Calculations on an O atom (bonded to 1 In, 1 Ga and 1 Zn; 3.38 Å from the defect) at interstitial H (charge +1; as a hydroxyl; nearest metals Zn at 2.5 Å, Zn at 2.6 Å, In at 2.7 Å, Zn at 2.9 Å and Zn at 3.0 Å) in amorphous InGaZnO4 (cooled at 3 K/ps) with r²SCAN (remark: such values missed their lab check; a learned potential made the glass) yield a quadrupole coupling C_Q of ¹⁷O of 3.34 MHz and a field-gradient asymmetry η of 0.69.